First-principles data

Within r²SCAN+rVV10, the reaction MoF6 → MoF4* + F* + F* at a full inhibitor layer of aniline (bound by aniline → C6H6N* + ½ H2; 2.6 per nm²) on bare Mo(110) surface (surface cell area 1.54 nm²) (remark: the inhibitors move aside, over an unknown barrier) is found to have a minimum reacting Mo-F separation at the transition state among 3 of 2.17 Å, a longest reacting Mo–F bond distance in the transition-state structure, of 3 of 4.69 Å and a reacting Mo–Mo distance in the transition state of 4.17 Å.